Simulation summary

Q: What does DFT-LDA give for tetragonal V5Ga2Si [No. 140] (remark: doubtful: it includes the strain energy of another functional's geometry)?
A: The formation energy from the elements is -0.29 eV per atom.

Task: estimate the r²SCAN+rVV10 result for rhombohedral PtPd2Te3Se3 [No. 146].
Answer: formation energy from the elements -0.37 eV per atom

Q: What does HSE06 hybrid DFT give for tetragonal ScHfRuCo [No. 99] (remark: doubtful: it includes the strain energy of another functional's geometry)?
A: The formation energy from the elements is -0.71 eV per atom.

Q: What does HSE06 hybrid DFT give for orthorhombic KAs [No. 19]?
A: The formation energy from the elements is -0.51 eV per atom.
Experiment gives KAs (P212121) a formation enthalpy of -102.9 kJ/mol (298 K).

Task: estimate the DFT (PBEsol) result for orthorhombic Hf3ZrTi4Ge4 [No. 38].
Answer: formation energy from the elements -0.75 eV per atom

Q: What does AM05 give for Cu2ZnGa2S5 [Cm] (remark: doubtful: it includes the strain energy of another functional's geometry)?
A: The formation energy from the elements is -0.55 eV per atom.

Task: estimate the HSE06 hybrid DFT result for monoclinic Ga5Al3Sb8 [No. 8].
Answer: formation energy from the elements -0.26 eV per atom

Task: estimate the r2SCAN meta-GGA result for tetragonal HfV2Ga4 [No. 139].
Answer: formation energy from the elements -0.42 eV per atom

Q: What does r2SCAN meta-GGA give for L21 ScCu2Ga?
A: The formation energy from the elements is -0.41 eV per atom.

Task: estimate the SevenNet-l3i5 (machine-learned potential) result for rhombohedral MgY3N [No. 167] (remark: doubtful).
Answer: formation energy from the elements -0.83 eV per atom

Task: estimate the mBEEF result for monoclinic BeAs2 [No. 15].
Answer: formation energy from the elements -0.29 eV per atom

Q: What does DFT (PBEsol) give for orthorhombic CdGaNO [No. 29]?
A: The formation energy from the elements is -0.82 eV per atom.

Task: estimate the PET-OMat-S (machine-learned potential) result for orthorhombic MnPt5Ni6 [No. 65].
Answer: formation energy from the elements -0.14 eV per atom

Q: What does PET-OMat-S (machine-learned potential) give for Ni12Sn3Sb [P4/mmm]?
A: The formation energy from the elements is -0.18 eV per atom.

Q: What does DFT (PBEsol) give for triclinic Ti5Mo [No. 2]?
A: The formation energy from the elements is -0.03 eV per atom.

Task: estimate the r²SCAN+rVV10 result for tetragonal Rb2K2Mg4BiSb3 [No. 107] (remark: doubtful: it includes the strain energy of another functional's geometry).
Answer: formation energy from the elements -0.69 eV per atom